Computed values

crystal	case	theory	remark	result
gaseous SiHF2I	name: difluoroiodosilane	binary-encounter-Bethe (BEB) theory on G0W0 levels//ωB97X-D3(BJ)	not checked against measurements	total electron-impact ionization cross section at 12 eV 0.428 Å²; total electron-impact ionization cross section at 15 eV 1.60 Å²; total electron-impact ionization cross section at 20 eV 3.66 Å²; total electron-impact ionization cross section at 30 eV 6.83 Å²; total electron-impact ionization cross section at 50 eV 9.30 Å²; total electron-impact ionization cross section at 70 eV 9.84 Å²
gaseous Ga(O)H	name: hydridooxogallium	binary-encounter-Bethe (BEB) theory on G0W0 levels//ωB97X-D3(BJ)	not checked against measurements	total electron-impact ionization cross section at 12 eV 0.339 Å²; total electron-impact ionization cross section at 15 eV 1.05 Å²; total electron-impact ionization cross section at 20 eV 2.22 Å²; total electron-impact ionization cross section at 30 eV 3.74 Å²; total electron-impact ionization cross section at 50 eV 5.12 Å²; total electron-impact ionization cross section at 70 eV 5.51 Å²
gaseous BMe2(O2CH)	name: (formato)dimethylborane	binary-encounter-Bethe (BEB) theory on G0W0 levels//ωB97X-D3(BJ)	not checked against measurements	total electron-impact ionization cross section at 12 eV 0.0568 Å²; total electron-impact ionization cross section at 15 eV 1.06 Å²; total electron-impact ionization cross section at 20 eV 3.78 Å²; total electron-impact ionization cross section at 30 eV 8.12 Å²; total electron-impact ionization cross section at 50 eV 12.0 Å²; total electron-impact ionization cross section at 70 eV 13.0 Å²
gaseous Ti(OMe)4	name: tetramethoxotitanium	binary-encounter-Bethe (BEB) theory on G0W0 levels//ωB97X-D3(BJ)	not checked against measurements	total electron-impact ionization cross section at 12 eV 0.838 Å²; total electron-impact ionization cross section at 15 eV 2.75 Å²; total electron-impact ionization cross section at 20 eV 7.67 Å²; total electron-impact ionization cross section at 30 eV 14.9 Å²; total electron-impact ionization cross section at 50 eV 21.4 Å²; total electron-impact ionization cross section at 70 eV 23.3 Å²
gaseous CrO2(OEt)2	name: diethoxodioxochromium	binary-encounter-Bethe (BEB) theory on Hartree-Fock orbitals with an ωB97M-V threshold	not checked against measurements; its ionization threshold is unsure	total electron-impact ionization cross section at 12 eV 0.136 Å²; total electron-impact ionization cross section at 15 eV 0.823 Å²; total electron-impact ionization cross section at 20 eV 3.94 Å²; total electron-impact ionization cross section at 30 eV 9.69 Å²; total electron-impact ionization cross section at 50 eV 15.4 Å²; total electron-impact ionization cross section at 70 eV 17.3 Å²
gaseous CH2(SiCl3)2	name: bis(trichlorosilyl)methane	binary-encounter-Bethe (BEB) theory on G0W0 levels//ωB97X-D3(BJ)	not checked against measurements	total electron-impact ionization cross section at 12 eV 0.0415 Å²; total electron-impact ionization cross section at 15 eV 2.95 Å²; total electron-impact ionization cross section at 20 eV 9.83 Å²; total electron-impact ionization cross section at 30 eV 19.2 Å²; total electron-impact ionization cross section at 50 eV 26.5 Å²; total electron-impact ionization cross section at 70 eV 27.7 Å²
gaseous ReF6	name: rhenium hexafluoride	binary-encounter-Bethe (BEB) theory on G0W0 levels//ωB97X-D3(BJ)	not checked against measurements	total electron-impact ionization cross section at 12 eV 0.0216 Å²; total electron-impact ionization cross section at 15 eV 0.103 Å²; total electron-impact ionization cross section at 20 eV 1.30 Å²; total electron-impact ionization cross section at 30 eV 4.71 Å²; total electron-impact ionization cross section at 50 eV 8.47 Å²; total electron-impact ionization cross section at 70 eV 10.1 Å²
gaseous GeF2(NH2)2	name: diaminodifluorogermane	binary-encounter-Bethe (BEB) theory on G0W0 levels//ωB97X-D3(BJ)	not checked against measurements	total electron-impact ionization cross section at 12 eV 0.129 Å²; total electron-impact ionization cross section at 15 eV 0.692 Å²; total electron-impact ionization cross section at 20 eV 2.51 Å²; total electron-impact ionization cross section at 30 eV 5.75 Å²; total electron-impact ionization cross section at 50 eV 8.92 Å²; total electron-impact ionization cross section at 70 eV 9.98 Å²
gaseous AsCl2Br	name: bromodichloroarsine	binary-encounter-Bethe (BEB) theory on G0W0 levels//ωB97X-D3(BJ)	not checked against measurements	total electron-impact ionization cross section at 12 eV 0.433 Å²; total electron-impact ionization cross section at 15 eV 2.58 Å²; total electron-impact ionization cross section at 20 eV 6.36 Å²; total electron-impact ionization cross section at 30 eV 11.1 Å²; total electron-impact ionization cross section at 50 eV 14.4 Å²; total electron-impact ionization cross section at 70 eV 14.7 Å²
gaseous HfCl(OH)3	name: chlorotrihydroxohafnium	binary-encounter-Bethe (BEB) theory on G0W0 levels//ωB97X-D3(BJ)	not checked against measurements	total electron-impact ionization cross section at 12 eV 0.162 Å²; total electron-impact ionization cross section at 15 eV 1.88 Å²; total electron-impact ionization cross section at 20 eV 4.86 Å²; total electron-impact ionization cross section at 30 eV 9.02 Å²; total electron-impact ionization cross section at 50 eV 12.7 Å²; total electron-impact ionization cross section at 70 eV 13.7 Å²
gaseous InCl3(PH3)	name: trichloro(phosphine)indium	binary-encounter-Bethe (BEB) theory on G0W0 levels//ωB97X-D3(BJ)	not checked against measurements	total electron-impact ionization cross section at 12 eV 0.442 Å²; total electron-impact ionization cross section at 15 eV 3.13 Å²; total electron-impact ionization cross section at 20 eV 7.73 Å²; total electron-impact ionization cross section at 30 eV 13.7 Å²; total electron-impact ionization cross section at 50 eV 18.3 Å²; total electron-impact ionization cross section at 70 eV 19.0 Å²
gaseous YCl3(NMe3)	name: trichloro(trimethylamine)yttrium	binary-encounter-Bethe (BEB) theory on G0W0 levels//ωB97X-D3(BJ)	not checked against measurements	total electron-impact ionization cross section at 12 eV 0.597 Å²; total electron-impact ionization cross section at 15 eV 3.95 Å²; total electron-impact ionization cross section at 20 eV 9.82 Å²; total electron-impact ionization cross section at 30 eV 17.9 Å²; total electron-impact ionization cross section at 50 eV 24.4 Å²; total electron-impact ionization cross section at 70 eV 25.6 Å²
gaseous Ni(OH)2	name: dihydroxonickel	binary-encounter-Bethe (BEB) theory on Hartree-Fock orbitals with an ωB97M-V threshold	not checked against measurements	total electron-impact ionization cross section at 12 eV 0.0239 Å²
gaseous SbOF	name: fluorooxoantimony	binary-encounter-Bethe (BEB) theory on G0W0 levels//ωB97X-D3(BJ)	not checked against measurements	total electron-impact ionization cross section at 12 eV 0.128 Å²; total electron-impact ionization cross section at 15 eV 0.795 Å²; total electron-impact ionization cross section at 20 eV 2.23 Å²; total electron-impact ionization cross section at 30 eV 4.31 Å²; total electron-impact ionization cross section at 50 eV 6.18 Å²; total electron-impact ionization cross section at 70 eV 6.74 Å²
gaseous MoF5(SMe)	name: pentafluoro(methanethiolato)molybdenum	binary-encounter-Bethe (BEB) theory on G0W0 levels//ωB97X-D3(BJ)	not checked against measurements	total electron-impact ionization cross section at 12 eV 0.173 Å²; total electron-impact ionization cross section at 15 eV 0.868 Å²; total electron-impact ionization cross section at 20 eV 3.70 Å²; total electron-impact ionization cross section at 30 eV 8.82 Å²; total electron-impact ionization cross section at 50 eV 13.9 Å²; total electron-impact ionization cross section at 70 eV 15.7 Å²
gaseous HfCl3Br	name: bromotrichlorohafnium	binary-encounter-Bethe (BEB) theory on G0W0 levels//ωB97X-D3(BJ)	not checked against measurements	total electron-impact ionization cross section at 12 eV 0.120 Å²; total electron-impact ionization cross section at 15 eV 2.51 Å²; total electron-impact ionization cross section at 20 eV 7.22 Å²; total electron-impact ionization cross section at 30 eV 13.0 Å²; total electron-impact ionization cross section at 50 eV 17.3 Å²; total electron-impact ionization cross section at 70 eV 17.9 Å²